{"formula": "MoMnAl", "sg": "I4mm", "xc": "HISS", "elastic Debye temperature [K]": 598.0}
{"formula": "AlHfTaO6", "sg": "P42nm", "xc": "DFT-PBEsol", "elastic Debye temperature [K]": 563.0}
{"formula": "GeSi8C", "sg": "R3m", "xc": "DFT-PBEsol", "elastic Debye temperature [K]": 563.5}
{"formula": "GaB2P3", "sg": "Imm2", "xc": "MACE-MPA-0 (machine-learned potential)", "elastic Debye temperature [K]": 534.1}